orthorhombic MgVO<sub>3</sub> in Cmcm, Bi-on-vanadium substitution, 1 in 8 by LDA → total spin magnetic moment of the cell 6 Bohr magnetons, highest spin moment of any atom 1.008 Bohr magnetons
SiO2 in Ama2, H substituting for O (site 1 of 3), 1 in 32 by r2SCAN → total spin magnetic moment of the cell 1 Bohr magnetons, highest spin moment of any atom 0.098 Bohr magnetons
tetragonal RbMgSb in P4/nmm, neutral vacant Sb site, 48-atom cell by rev-vdW-DF2 (remark: doubtful) → total spin magnetic moment of the cell 0.499 Bohr magnetons, highest spin moment of any atom 0.009 Bohr magnetons
orthorhombic BaLa<sub>2</sub>S<sub>4</sub> in Cmcm, neutral F in an interstitial position, 28-atom cell by r2SCAN → total spin magnetic moment of the cell 0.970 Bohr magnetons, highest spin moment of any atom 0.138 Bohr magnetons
RbSO4F in P-1, P substitutional on S (PS), 25% P by r2SCAN → total spin magnetic moment of the cell 1 Bohr magnetons, highest spin moment of any atom 0.365 Bohr magnetons
orthorhombic NaScP<sub>2</sub>S<sub>6</sub> in Fdd2, Mg-on-Sc substitution, 1 in 4 by r2SCAN → total spin magnetic moment of the cell 1 Bohr magnetons, highest spin moment of any atom 0.065 Bohr magnetons
monoclinic Rb<sub>2</sub>TlInI<sub>4</sub> in P2/m, Se-on-I substitution (next to 2 In, 3 Rb and 1 Tl), 1 in 16 by r2SCAN → total spin magnetic moment of the cell 1 Bohr magnetons, highest spin moment of any atom 0.220 Bohr magnetons
Nb2Sb12Te21 in R-3, far pair by PBEsol → total spin magnetic moment of the cell 0.000 Bohr magnetons, highest spin moment of any atom 0.000 Bohr magnetons
trigonal Mn<sub>2</sub>FeC<sub>6</sub>N<sub>6</sub> in P-31m, neutral N-on-C antisite defect, 30-atom cell by HSE06 → total spin magnetic moment of the cell 1 Bohr magnetons, highest spin moment of any atom 4.375 Bohr magnetons
β-lithium orthotantalate, Pt-on-Li substitution (site 3 of 3), 1 in 12 by r2SCAN+rVV10 → total spin magnetic moment of the cell 1 Bohr magnetons, highest spin moment of any atom 0.642 Bohr magnetons
trigonal Hf<sub>2</sub>ZrSnSe<sub>8</sub> in P3m1, Br-on-Se substitution (site 3 of 8), 1 in 24 by LDA (remark: doubtful) → total spin magnetic moment of the cell 0.006 Bohr magnetons, highest spin moment of any atom 0.001 Bohr magnetons
hexagonal KLiS in P6<sub>3</sub>/mmc, Bi-on-S substitution, 1 in 8 by PBEsol (remark: doubtful: the moment doesn't fit the electron count, so bands are partly filled on this k-mesh) → total spin magnetic moment of the cell 0.778 Bohr magnetons, highest spin moment of any atom 0.242 Bohr magnetons
Sr2AlBiO6 in I4/m, neutral Sr vacancy, 30-atom cell by PBEsol (remark: doubtful: the moment doesn't fit the electron count, so bands are partly filled on this k-mesh) → total spin magnetic moment of the cell 1.658 Bohr magnetons, highest spin moment of any atom 0.135 Bohr magnetons
chalcopyrite ZnSnP2 in I-42d, Co substituting for Zn, 25% Co by PBEsol+SOC (remark: doubtful: the moment doesn't fit the electron count, so bands are partly filled on this k-mesh) → total spin magnetic moment of the cell 2.426 Bohr magnetons, highest spin moment of any atom 1.666 Bohr magnetons, maximum magnitude of the site-projected orbital moment 0.127 Bohr magnetons
trigonal KAgSiF<sub>6</sub> in P312, Mg-on-Ag substitution, 1 in 6 by PBEsol → total spin magnetic moment of the cell 1 Bohr magnetons
rhombohedral LuScB<sub>2</sub>O<sub>6</sub> in R-3, neutral vacant Sc site, 40-atom cell by PBEsol → total spin magnetic moment of the cell 2.983 Bohr magnetons, highest spin moment of any atom 0.199 Bohr magnetons